compound & symmetry & system & theory & surface energy σ [J/m2] \\
\hline
La2Rh2In & P4/mbm & (201) surface, ending in Rh over La & r²SCAN & 0.9 \\
G-phase Nb$_6$Ni$_{16}$Si$_7$ & - & (100) facet, terminated by a half layer of Si, with Nb beneath & r²SCAN & 2.8 \\
calcio-olivine (Ca$_2$O$_4$Si) & - & (010) facet, terminated by a half layer of Ca, with O beneath & r²SCAN & 1.2 \\
BiLuO$_3$ & Pnma, No. 62 & (100) facet, terminated by 2 O, with BiO, 2 Lu, BiO, 2 O, 2 O and BiO beneath & r²SCAN & 1.0 \\
O$_4$ScW & Cmmm, No. 65 & (131) facet, O-terminated, with O and ScW beneath & r2SCAN+U & 1.4 \\
ErPt2Si2 & P4/nmm & (112) surface, ending in PtSi over Er2Pt2Si2 & r²SCAN & 1.3 \\
B$_2$CrMg$_2$Rh$_5$ & P4/mbm, No. 127 & (110) facet, terminated by a half layer of Cr, with MgRh$_2$ beneath & r²SCAN & 2.0 \\
Ba5Hf4S13 & I4/mmm & (100) surface, ending in Ba5Hf4S13 over Ba5Hf4S13 & r2SCAN+rVV10 & 0.7 \\
Fe4AlSi3 & P4/mmm & (001) surface, ending in half a plane of AlSi over 2 Fe & r²SCAN & 3.1 \\
NdO$_8$RbW$_2$ & C2/c, No. 15 & (001) facet, O-terminated, with O and O beneath & r²SCAN & 0.7 \\
AgCuPO4 & Pbca & (010) surface, ending in AgCuO2 over O & r²SCAN & 0.7 \\
La$_3$N$_5$Nb$_2$Se$_2$ & I4/mmm, No. 139 & (103) facet, terminated by a half layer of La, with Se beneath & r²SCAN & 1.2 \\
Y6In2O & Fm-3m & (110) surface, ending in half a plane of Y over Y2In2O & r²SCAN & 1.1 \\
SrBiSe2F & P4/nmm & (112) surface, ending in Se (out of SrSe) over Bi, half a plane of F, Se, Sr (out of SrSe) and SrSe & r2SCAN+rVV10 & 0.6 \\
Ni$_2$P$_2$Pr & I4/mmm, No. 139 & (001) facet, terminated by a half layer of Pr, with P beneath & r²SCAN & 1.3 \\
rhombohedral Sb & R-3m & (01-12) surface, ending in Sb over Sb & r2SCAN+rVV10 & 0.4 \\